Simulation summary

oxygen vacancy near the interface of (110)-oriented In0.5Ga0.5As with Al2O3, 5.5 Å into the amorphous Al2O3 from interface 2, the lower (110) face of In0.5Ga0.5As against Al2O3, at a site bonded to 3 Al by DFT-HSE06 (remark: one site in one model; shallow levels aren't counted) → stable charge from the valence band maximum to the conduction band minimum of In0.5Ga0.5As 0.00 e